Computed values

Task: estimate the GGA-PBE result for a sheet of GeTe.
Answer: electron affinity 3.4 eV

Q: What does GGA-PBEsol give for a sheet of PtSe2?
A: The electron affinity is 4.3 eV.

Q: What does RPBE give for a sheet of Mo2SeTe3 (uniaxial strain of +0.5% in the sheet plane, transverse to the shortest primitive vector) (remark: doubtful)?
A: The electron affinity is 3.5 eV.

Task: estimate the PBE+D3 result for a sheet of Sb2SSeI2.
Answer: electron affinity 4.3 eV